Simulation summary

compound & space group & system & functional & remark & result \\
\hline
the gas-phase dissociation PtS2 → PtS + S & - & - & CCSD(T)//ωB97X-D3(BJ) & not checked against measurements & bond strength (BDE, 0 K) 3.46 eV \\
the reaction Ru(tmm)(CO)3* → Ru(CH2C(CH)CH2)(CO)3* + H* on Ru(0001) & - & tmm: trimethylenemethane & rev-vdW-DF2 & - & d(C–H) at the transition state for the bond being cleaved 1.55 Å; magnitude of the imaginary frequency at the transition state in the rigid-slab approximation 818 cm-1; q_Bader(ads) at the TS -1.13 e; zero-point vibrational energy correction to the forward reaction barrier -0.14 eV \\
tetragonal ZrO₂ (P42/nmc) with cation sites 3.12% occupied by Ge and O sites 3.12% vacant, uncompensated & - & σ = 0, single SQS configuration, Zr₃₁GeO₆₂ & r2SCAN+rVV10 & this method missed its lab check & direction-averaged clamped-strain static permittivity 44.7; lowest principal low-frequency permittivity at constant strain, electronic plus ionic 20.2; intermediate principal value of the clamped static dielectric tensor 55.0; largest principal static ε_r at constant strain 59.0 \\
La-doped tetragonal (P42/nmc) ZrO₂ with La on 6.25% of cation sites and compensating vacancies on 1.56% of O sites & - & σ = 0, single SQS configuration, Zr₃₀La₂O₆₃ & PBEsol & the same calculation in r2SCAN+rVV10 missed its lab check & relative energy (polar Pca2_1 phase = 0) -0.4 meV per formula unit \\
amorphous multicomponent oxide with In, Ga and Zn cations in a mole ratio of 2:1:1 & - & O atom (bonded to 4 In; 3.95 Å from the defect) at an O vacancy (charge +2; the missing O was bonded to 1 In, 1 Ga and 2 Zn; nearest metals Zn at 1.9 Å, Ga at 2.0 Å, In at 2.0 Å, Zn at 2.7 Å and Zn at 3.7 Å) & r2SCAN & not checked against measurements; a learned potential made the glass; includes a lasting rearrangement of the glass; without the cell's charged background, about 0.2 eV higher per unit of positive charge; with the core hole its sign may differ & ΔE_B(O 1s, initial state) with respect to the pristine-film O average -0.04 eV; O 1s BE shift (initial state only, same atom, defective minus pristine) 0.20 eV \\
fcc Ir(111)/Os₂Al₃-type Ru₂Al₃(110) interface & - & stack order bottom → top, 15:3 coincidence-lattice match, strained by at most 2.1%, twist angle 25° between consecutive crystals' close-packed rows & RPBE & the same calculation in r2SCAN missed its lab check; an idealized interface & work of adhesion of Ru₂Al₃ on Ir 3.41 J/m^2 \\
a-Si₂N₂O surface (1.7 NH₂ nm⁻², 3.4 OH nm⁻², 3.4 NH nm⁻²) & - & band of the antisymmetric N-H stretch of NH2 bonded to Si (2 modes per cell), in-plane cell area of 1.2 nm² & rev-vdW-DF2 & not checked against measurements; one small patch, and a learned potential made the glass & IR intensity per cell from the dynamic dipole normal to the surface 8.2 km/mol \\
gas-phase reaction SiMeF3 → SiMeF2 + F & - & - & a collision-limit estimate on ωB97M(2)//PBE0-D3(BJ) & not checked against measurements & log10 of an upper bound on the high-pressure rate constant in s⁻¹ at 200 °C -57.2; log10 of an upper bound on the high-pressure rate constant in s⁻¹ at 300 °C -44.1; log10 of an upper bound on the high-pressure rate constant in s⁻¹ at 400 °C -34.9 \\
gas-phase dissociative electron attachment e⁻ + HfCl3(SMe) → HfCl3⁻ + SMe & - & - & r2SCAN-D4//ωB97X-D3(BJ) & not checked against measurements & reaction threshold energy from thermochemistry at 0 K 2.71 eV \\
•Si≡N3 defect near the Si₃N₄/GaN(11̄00) interface & - & 5.0 Å into the amorphous Si3N4 from interface 2, total charge 0, reaction: Si• + H2 → Si-H + H & LC-ωPBE + transition-state theory with a kT/h prefactor & one path at one site in one model; the bonds that change differ from those named; the released atom ends up bonded, not free; an end point may not be fully relaxed; not checked against measurements & log10 of the ZPE-corrected forward rate constant in s⁻¹ at 125 °C 9.3; log10 of the ZPE-corrected forward rate constant in s⁻¹ at 400 °C 11.0 \\
N at the Σ9 (114)[11̄0] symmetric tilt boundary in body-centred cubic Mo & - & interstitial segregant, 2.37 atoms/nm² of boundary & r2SCAN & - & closest N-Mo approach 2.16 Å; q_Bader(N solute) -1.51 e; grain boundary expansion relative to the clean boundary, measured along the boundary normal 0.09 Å \\
AlH3(NEtMe2) adsorbed on hydroxylated α-Al2O3(0001), with 15.3 bridging OH per nm² & - & coverage 0.73 per nm², intact & rev-vdW-DF2//r2SCAN+rVV10 & not checked against measurements & adsorption energy (negative if bound) -1.05 eV \\
SnS-type SnSe monolayer & - & at -1% biaxial strain, uniform polarization reversal at fixed lattice, s is the path length over all atoms & r2SCAN+rVV10 & not checked against measurements & metal-atom polar displacement along the armchair axis (s = 0.09 Å) 0.27 Å; metal-atom polar displacement along the armchair axis (s = 0.17 Å) 0.21 Å; metal-atom polar displacement along the armchair axis (s = 0.27 Å) 0.12 Å; metal-atom polar displacement along the armchair axis (s = 0.37 Å) 0.05 Å; metal-atom polar displacement along the armchair axis (s = 0.45 Å) 0.00 Å \\
4H-SiC & P6₃mc, no. 186 & Si self-interstitial, total magnetization (μB): 1 for q = +3, 0 for q = +2 & r2SCAN & one charge is never the lowest (negative U); such values missed their lab check & relaxation energy in charge state +3, from the equilibrium geometry of charge state +2 0.36 eV; S (q = +3, from the q = +2 geometry) 4.6; effective phonon energy ħΩ in charge state +3, along the +3/+2 configuration coordinate 70 meV; relaxation energy in charge state +2, from the equilibrium geometry of charge state +3 0.33 eV; S (q = +2, from the q = +3 geometry) 4.3; effective phonon energy ħΩ in charge state +2, along the +3/+2 configuration coordinate 68 meV \\
low quartz (SiO₂) & - & H interstitial neighboring Mg substituting for Si, spin magnetic moments of 0 and 1 μB in charge states +1 and 0, respectively, metastable in charge state 0 & DD-r2SCAN & it has rearranged away from the named sites; a lower electronic state was found; such values missed their lab check & relaxation energy in charge state +1, from the equilibrium geometry of charge state 0 4.11 eV; relaxation energy in charge state 0, from the equilibrium geometry of charge state +1 5.61 eV \\
Ir(111) with a quarter monolayer of O adsorbed at fcc hollows in a (2×2) pattern & - & C atom (bonded to 3 H and N; C-N 1.45 Å; one of 4 alike) of intact adsorbed ZrCp(NMe2)3, adsorption density 0.98 nm⁻² & r2SCAN on r2SCAN+rVV10 geometries & the hole is probably overscreened in this small cell; a charge-transfer final state, so the main line may lie higher & Bader atomic charge q(C) in the core-hole final state, hole charge counted -0.74 e; Bader electrons gained by the adsorbate upon core-hole creation (overestimates the charge transfer) 0.67 \\
a free-standing (101) film of 5 cation layers cut from rutile (P42/mnm) TiO2 & - & bare & r2SCAN+rVV10 & this method missed its lab check & (d_1,2 − d_bulk)/d_bulk for cation planes numbered from the surface (mean over both sides of the slab) -4.8 %; (d_2,3 − d_bulk)/d_bulk for cation planes numbered from the surface (mean over both sides of the slab) 1.6 % \\
amorphous Si₃N₄, surface groups: 4.3 NH₂/nm² + 4.3 NH/nm² & - & reaction N-H* + AlEt3 → N-AlEt2* + C2H6 (AlEt3 = triethylaluminium), 10 Pa gas pressure, 1.16 nm² cell & transition-state theory on HSE06-D3(BJ)//r2SCAN+rVV10 & r2SCAN+rVV10 missed its lab check on sticking probabilities; its edge-sharing tetrahedra may be unusually reactive; one patch of a glass that a learned potential made; the slab has a lower form & E_a(from adsorbed state, 250 °C) in the Arrhenius rate law 0.95 eV; log10 of the forward rate constant from the adsorbed state (s⁻¹) at 250 °C 3.2; log10 of the rate constant of the reverse reaction in s⁻¹ at 250 °C 1.2; lg of the reactive collision probability at the surface at 250 °C 0.0 \\
a-InGaZnO₄ with a surface OH coverage of 6.9 per nm² & - & bis(ethylcyclopentadienyl)ruthenium adsorbed on a full inhibitor layer of (dimethylamino)trimethylsilane (bound by SiMe3(NMe2) + H* → SiC3H9* + C2H7N; 3.4 per nm²), less one molecule per cell,, A = 1.16 nm² per cell & optB88-vdW//r2SCAN+rVV10 & not checked against measurements; one patch of a glass that a learned potential made; the slab has a lower form & adsorption energy for molecular (undissociated) adsorption, negative if favorable -1.01 eV \\
P21/c monoclinic phase of ZrO₂ with Al dopants on 6.25% of cation sites and Ta co-dopants on 6.25% & - & film constrained in plane to the (001) net of the polar phase, biaxially strained by 0%, own lowest-energy orientation, alloy modeled by one Zr₂₈Al₂Ta₂O₆₄ SQS & r2SCAN+rVV10 & - & Z*(Al), mean 3.52 e; Z*(Zr), mean 5.28 e; Z*(Ta), mean 6.30 e; Z*(O), mean -2.62 e \\
gaseous VO2Br⁺ & - & doublet, cation of: bromodioxovanadium & ωB97X-D3(BJ) & - & V partial atomic charge (Hirshfeld) 0.90 e; charge on each oxygen atom by Hirshfeld partitioning -0.18 e; Br partial atomic charge (Hirshfeld) 0.47 e; Hirshfeld spin population ρ_spin(V) -0.04; Hirshfeld spin population ρ_spin of each O 0.05; Hirshfeld spin population ρ_spin(Br) 0.94 \\
O₂ molecule at an interstitial site in amorphous InGaZnO with an In:Ga:Zn ratio of 2:3:1 & - & charge -2, as a peroxide ion, with O bonded to Ga at 1.91 Å, and O bonded to Ga at 1.93 Å, In at 2.26 Å & r2SCAN & a learned potential made the glass & r(O–O) 1.468 Å; highest defect-mode frequency in the harmonic, fixed-host approximation 904 cm-1; average Bader charge of those O atoms -0.71 e \\
Ca + Ta system (two neutral atoms in free space) & - & most stable electronic state found, E = 0 for the dissociated atoms & scalar-relativistic LDA & not checked against measurements & E_int at R = 0.3 Å 8317.6 eV; E_int at R = 0.35 Å 5544.2 eV; E_int at R = 0.4 Å 3802.7 eV; E_int at R = 0.45 Å 2654.8 eV; E_int at R = 0.5 Å 1897.0 eV; E_int at R = 0.6 Å 1039.8 eV \\
gaseous Nb2Cl10 in the saturated vapor over solid Nb2Cl10 & - & crystalline molecular solid, C2/m symmetry, primitive-cell Z = 3 & r2SCAN-D4//rev-vdW-DF2 & the same calculation in rev-vdW-DF2 missed its lab check on differences between like compounds; melting and decomposition are ignored & gas-phase mole fraction at the 1 Torr saturation temperature 0.00016 \\